DFT results

Compound & Space group & Theory & Remark & Energy of mixing ΔE$_{mix}$ (reference states: Li$_2$BaSiSSe$_3$ and Li$_2$BaSiSTe$_3$, both in space group Cm) [meV atom⁻¹] \\
\hline
Li$_2$BaSiSTe$_2$Se & #8 & HSE06 & doubtful: it includes the strain energy of another functional's geometry & 9.696 \\